DFT (r2SCAN) predicts that an O vacancy with added 2 F near the interface of amorphous SiO$_{2}$ on amorphous InGaZnO$_{4}$ (model 2) (within non-crystalline InGaZnO$_{4}$, 3.2 Å from interface no. 1) (remark: one site in one model; includes a wider rearrangement of the stack; not checked against measurements) has a binding energy (positive if bound) relative to 2 separate atoms of interstitial F 7.0 Å into the amorphous InGaZnO4 (Fermi level at the CBM of amorphous InGaZnO4) of 3.13 eV.
DFT (r2SCAN) gives an O atom (bonded to 1 Ga and 2 Zn; 2.79 Å from the defect) at interstitial H (charge +1; as a hydroxyl; nearest metals Zn at 2.4 Å, In at 2.5 Å, Zn at 2.6 Å, In at 2.7 Å and Ga at 3.0 Å) in a-In–Ga–Zn–O with cation ratio In:Ga:Zn = 4:2:3 (remark: not checked against measurements; a learned potential made the glass; without the cell's charged background, about 0.2 eV higher per unit of positive charge; with the core hole its sign may differ) an initial-state O 1s binding-energy shift (relative to its element's mean in the defect-free film) of -0.16 eV and an initial-state O 1s binding-energy shift (relative to the same atom without the defect) of 0.22 eV.
B2GP-PLYP-D3(BJ)//ωB97X-D3(BJ) predicts that gaseous Ni(O2CH) (name: (formato)nickel) (remark: not checked against measurements) has a vertical ionization energy of 8.91 eV and an adiabatic ionization energy of 8.75 eV.
rev-vdW-DF2//r2SCAN+rVV10 gives the reaction O-H* + BCl3 → O-BCl2* + HCl on amorphous HfO2 with 6.7 OH per nm² (1.19 nm² cell) (remark: r2SCAN+rVV10 missed its lab check on barriers; includes a surface proton's move; one patch of a glass that a learned potential made; the products lie above the transition state; the saddle covers only an earlier part of the step) an activation barrier (from the adsorbed state) of 0.33 eV.
rev-vdW-DF2 gives the elementary step CHNH$_{2}$* + * → CHNH* + H* on Ru(10$\bar{1}$1) (remark: not checked against measurements) a reaction energy (each species adsorbed separately) of -0.77 eV.
scalar-relativistic r2SCAN gives the Ga + Sr system (two neutral atoms in free space) (lowest-energy electronic state found) a highest occupied orbital energy (1.2 Å apart) of -2.86 eV, a highest occupied orbital energy (1.3 Å apart) of -2.82 eV, a highest occupied orbital energy (1.4 Å apart) of -2.76 eV, a highest occupied orbital energy (1.5 Å apart) of -2.68 eV, a highest occupied orbital energy (1.6 Å apart) of -2.57 eV and a highest occupied orbital energy (1.8 Å apart) of -3.20 eV.
DFT (r2SCAN) gives a Zn atom (bonded to 4 O; 2.82 Å from the defect) at an O vacancy (charge 0; the missing O was bonded to 1 In, 1 Ga and 2 Zn; nearest metals Ga at 1.7 Å, Zn at 1.7 Å, In at 2.6 Å, Zn at 2.8 Å and Ga at 3.7 Å) in amorphous phase of InGaZnO$_{4}$ (3 K/ps quench) (remark: not checked against measurements; a learned potential made the glass; with the core hole its sign may differ) an initial-state Zn 1s binding-energy shift (relative to its element's mean in the defect-free film) of 0.34 eV and an initial-state Zn 1s binding-energy shift (relative to the same atom without the defect) of 0.66 eV.
r2SCAN+rVV10 gives one W atom on free-standing monolayer 1H-MoSe2 with one Se vacancy in the upper face (remark: this method missed its lab check) an energy relative to the free atom (at the transition state for passing through) of -1.21 eV, an energy relative to bulk W (at the transition state for passing through) of 7.15 eV and an energy relative to an adatom on the pristine sheet (at the transition state for passing through) of 0.37 eV.
ωB97M-V//ωB97X-D3(BJ) predicts that the gas-phase dissociation Mo(PhEt)(CO)3⁺ → Mo(CO)3 + PhEt⁺ (PhEt: ethylbenzene) (remark: not checked against measurements) has a dissociation energy at 0 K of 4.54 eV.
hybrid DFT (HSE06) predicts that the point defect $\mathrm{As_{i}}$ in beta-silicon nitride (Δμ$_{i}$ = 0 for all elements, relative to the elemental phases) (remark: a lower state may be missing; not checked against measurements) has a formation energy with Fermi level at valence band top (charge -1) of 9.51 eV and a formation energy with Fermi level at valence band top (charge -3) of 18.22 eV.
scalar-relativistic r2SCAN gives the Sc + Pb system (two neutral atoms in free space) (lead projectile, scandium target at rest, energies in the laboratory system, classical scattering by the repulsive branch of the lowest state identified) (remark: not checked against measurements) a nuclear stopping cross section (at 561 eV) of 822 eV Å², a nuclear stopping cross section (at 1683 eV) of 1490 eV Å², a nuclear stopping cross section (at 5609 eV) of 2670 eV Å² and a nuclear stopping cross section (at 16827 eV) of 4220 eV Å².
B2GP-PLYP-D3(BJ)//ωB97X-D3(BJ) gives the gas-phase dissociative electron attachment e⁻ + AlMe2(CF3) → AlMe(CF3)⁻ + CH3 (remark: not checked against measurements) a thermochemical threshold energy at 0 K of 1.85 eV.
r2SCAN with semicore states predicts that a Zn atom (bonded to 5 O at 1.96 to 2.34 Å) in amorphous oxide of In and Zn in the atomic ratio 1:3 (defect-free, melt-quenched sample 4) (remark: such values missed their lab check; a learned potential made the glass) has a quadrupole coupling C_Q of ⁶⁷Zn of -14.4 MHz.
r2SCAN ΔSCF on HSE06 geometries gives an O atom (bonded to 3 Al at 1.78 to 1.89 Å; 2.9 Å from the defect's centre; 5.3 Å into the amorphous Al2O3 from the interface) at an O vacancy with added Cl (charge +1; 5.2 Å into the amorphous Al2O3 from the interface) in a stack of amorphous Al2O3 on amorphous InGaZnO4 (remark: atoms' shifts narrowly missed their lab check; one small model of the interface) a core-level O 1s binding-energy shift (relative to the same atom without the defect) of 0.71 eV.
r2SCAN + Kubo-Greenwood on PBEsol geometries predicts that a random distribution of Cu on the Al sublattice of copper dialuminide in I4/mcm, No. 140 (18% of Al sites, equivalent to 11.9 per 100 total lattice sites, no thermal vibrations, isotropic average) (remark: not checked against measurements; over 15% unsure, as the sampled cells differ; the lattice partly rebuilt itself on relaxing; a cell changed shape, which a film might not allow) has a residual resistivity of 24.5 μΩ cm and a residual resistivity per defect concentration of 2.1 μΩ cm per % of sites.
scalar-relativistic ωB97M-V predicts that an isolated pair of neutral P and Pd atoms (lowest electronic state found, relative to the separate atoms) (remark: not checked against measurements) has an interaction energy (2 Å apart) of -1.726 eV.
r2SCAN+rVV10 gives monoclinic (P21/c) Hf0.5Zr0.5O2 with Gd on 6.25% of the cation sites, Si on 3.12% of the cation sites and compensating vacancies on 1.56% of the O sites (stress-free, one quasi-random Zr15Hf14Gd2SiO63 cell) an effective coordination number of Si of 3.9, a mean bond length of Si of 1.670 Å, an effective coordination number of O of 3.2 and a mean bond length of O of 2.105 Å.
DFT (r2SCAN) predicts that one O atom captured by the Ti monovacancy in titanium monosilicide in Pnma, No. 62 (remark: not checked against measurements) has a log10 of the vacancies per host atom needed to trap half of the O (100 °C) of -14.2, a log10 of the vacancies per host atom needed to trap half of the O (400 °C) of -8.1 and a log10 of the vacancies per host atom needed to trap half of the O (800 °C) of -5.3.
DFT-LDA predicts that TiO$_{2}$ (anatase, 8 f.u.) with 1 of the Ti sites occupied by Mg and 1 of the O sites vacant (energetically most favorable arrangement found, no external stress, Cm space group, axes of the anatase parent cell with a ≤ b) (remark: not checked against measurements; the anatase cell is probably only metastable; an anion lies between two sites, so this means little; the cell is polar, so this may be a frozen ferroelectric's response; includes local shifts around the defects) has an ionic polarization from formal charges of 5.0 μC/cm².
PBE0-D3(BJ) predicts that gaseous SeCl(NMe2) has a dipole moment of 2.91 D, a HOMO energy of -6.57 eV, a computed HOMO-LUMO gap of 4.83 eV, a zero-point energy of 220.2 kJ/mol, a standard entropy at 298 K of 356 J/(mol K) and a harmonic wavenumber of the strongest infrared band of 3017 cm-1.
RPBE//rev-vdW-DF2 predicts that adsorbed SiCl$_{3}$I on the silicon-terminated (210) surface of HfSi (indexed with b < c < a) (remark: the same calculation in rev-vdW-DF2 missed its lab check on binding energies; an adsorbate has partly split) has a harmonic free energy of adsorption at 10 Pa (200 °C) of 0.50 eV, a harmonic free energy of adsorption at 10 Pa (300 °C) of 0.76 eV and a harmonic free energy of adsorption at 10 Pa (400 °C) of 1.01 eV.
r2SCAN+rVV10//rev-vdW-DF2 predicts that the reaction Mo(PhEt)* → Mo* + PhEt* on Mo(111) (PhEt: ethylbenzene) (remark: the same calculation in rev-vdW-DF2 missed its lab check; no saddle, as the path falls straight to the products) has an energy of the proposed path's top above the adsorbed reactant of 0.69 eV.
hybrid DFT (HSE06) gives $\mathrm{Mg_{In}}$-$\mathrm{V_{In}}$ in bixbyite indium oxide (charge 0, spin 1, on the In site with 6 O at a mean 2.18 Å and the In site with 6 O at a mean 2.19 Å, about C1 symmetry, nucleus: In with 5 O at 2.09 to 2.16 Å, 3.71 Å from the atom with the most spin) (remark: the isotropic part lacks core polarization) a principal ¹¹⁵In hyperfine value (smallest in size) of -7.97 MHz, a principal ¹¹⁵In hyperfine value (middle in size) of -10.0 MHz and a principal ¹¹⁵In hyperfine value (largest in size) of -10.3 MHz.
rev-vdW-DF2//r2SCAN+rVV10 gives the reaction HBr(g) → HBr(surface, split or whole) on initially bare wurtzite ZnO(10-10), after adsorbing 8.9 HBr per nm² (1.34 nm² cell) (remark: not checked against measurements; a rebuilt layer, which a real surface needn't reach) a mean reaction energy (from zero up to this coverage) of -1.71 eV and a mean reaction energy (from 6.0 per nm² up to this coverage) of -1.19 eV.
HSE06-D3(BJ)//r2SCAN+rVV10 predicts that AlCl3 adsorbed on a full inhibitor layer of (dimethylamino)trimethylsilane (bound by SiMe3(NMe2) + H* → SiC3H9* + C2H7N; 2.8 per nm²), less one molecule per cell, on a-SiO$_{2}$ (4.1 OH/nm²) (in-plane cell area 1.45 nm²) (remark: not checked against measurements; one patch of a glass that a learned potential made; the slab has a lower form) has a molecular adsorption energy (negative if bound) of -1.53 eV.
ωB97M-V//ωB97X-D3(BJ) predicts that the gas-phase dissociation GeH2Br⁺ → GeH2⁺ (as loosely held pieces) + Br (remark: not checked against measurements) has a dissociation energy at 0 K of 3.23 eV.
DFT (r2SCAN) predicts that $\mathrm{Al_{Zr}}$-$\mathrm{V_{O}}$ in HZO in Pc, No. 7 (ordered alloy, lowest-energy configuration for each charge state) (remark: not checked against measurements) has a relaxation volume (charge +1, Fermi level at the valence band top) of -0.6 Å³, a relaxation volume (charge +1, Fermi level at the conduction band bottom) of 1.5 Å³, a slope of the formation energy with tensile biaxial strain in the (001) plane (charge +1, Fermi level at the valence band top) of 29 meV/% and a slope of the formation energy with tensile strain under uniaxial stress along [100] (charge +1, Fermi level at the valence band top) of -16 meV/%.
PBEsol + transition-state theory with r2SCAN vibrations predicts that Ru2Al3 in I4/mmm (stoichiometric crystal) (remark: the same calculation in r2SCAN missed its lab check on diffusion in compounds; uses lower magnetic states in which it wasn't relaxed; a lower path may exist) has a Arrhenius activation energy at 300 °C of the net-transport (not tracer) diffusivity of Al (in the basal plane) of 3.05 eV, a log10 of the net-transport (not tracer) diffusivity of Al in cm²/s at 100 °C (in the basal plane) of -42.6, a log10 of the net-transport (not tracer) diffusivity of Al in cm²/s at 300 °C (in the basal plane) of -28.2 and a log10 of the net-transport (not tracer) diffusivity of Al in cm²/s at 400 °C (in the basal plane) of -24.3.
RPBE predicts that an isolated Rh adatom at the B-type step (triangular microfacet) on Cu(111) (remark: the same calculation in r2SCAN+rVV10 missed its lab check on barriers; the adatom is metastable, as it's lower once it enters or rearranges the surface) has a hopping barrier on the upper terrace of 0.062 eV, a hopping barrier along the step's foot of 0.379 eV, a barrier for descending the step by a hop, from its upper edge of 0.821 eV, a Ehrlich-Schwoebel barrier by a hop (descent saddle less terrace saddle) of 0.684 eV, a barrier for descending the step by exchange, from its upper edge of 0.015 eV and a Ehrlich-Schwoebel barrier by exchange (descent saddle less terrace saddle) of -0.121 eV.
HISS gives nitrogen vacancy near the a-Al$_{2}$O$_{3}$/a-Si$_{3}$N$_{4}$ interface (d = 0.2 Å from interface 2 into a-Si$_{3}$N$_{4}$, first shell 2 Al / 2 Si, E$_{F}$ = E$_{V}$ (a-Si$_{3}$N$_{4}$), μ ref. N$_{2}$ molecule) (remark: one site in one model; the defect moves or rebonds away from this site; includes a wider rearrangement of the stack; not checked against measurements) a formation energy (charge +2) of 0.70 eV.
PBEsol on r2SCAN geometries gives Cd_Ga at the (111) intrinsic stacking fault in gallium antimonide in F$\bar{4}$3m, No. 216 (in the q = -1 charge state) (remark: not checked against measurements) a segregation energy (on the site nearest the fault plane, negative if bound, from the side of the polar fault on which the guest's energy is lower) of -0.003 eV.
transition-state theory on r2SCAN+rVV10 gives the reaction Cl* + Ge2H6 → H* + GeH2(GeH3)Cl on Cl/Si$_{0.5}$Ge$_{0.5}$(100)-(2×1) (two Cl per dimer, one on each atom) (cell footprint 1.22 nm², gas pressure set to 10 Pa) (remark: this method missed its lab check on sticking probabilities; a lower path may exist; a lower, reacted state exists; one random arrangement of the alloy) a log10 of the net rate per site in s⁻¹, ignoring competing reactions (150 °C) of -14.3, a log10 of the net rate per site in s⁻¹, ignoring competing reactions (250 °C) of -11.5, a log10 of the net rate per site in s⁻¹, ignoring competing reactions (350 °C) of -9.6 and a log10 of the net rate per site in s⁻¹, ignoring competing reactions (450 °C) of -8.2.